{"compound": "Ni2Fe7", "space_group": "P-3m1", "system": "(0001) plane strained biaxially by +3.6%, remaining dimensions unchanged", "method": "HISS", "calculated electronic band gap [eV]": 0.00}
{"compound": "BaIn2SnO6", "space_group": "R-3", "system": "on the lattice of SrIn2SnO6", "method": "SevenNet-0 (machine-learned potential)", "incompressibility [GPa]": 120}
{"compound": "Co5MoHf6", "space_group": "Immm", "method": "PBEsol", "mean atomic volume [Å³ per atom]": 15.4}
{"compound": "Ga2InBSb4", "space_group": "R3m", "method": "PET-OMat-S (machine-learned potential)", "remark": "without LO-TO splitting", "highest optical phonon frequency at Γ [cm-1]": 507}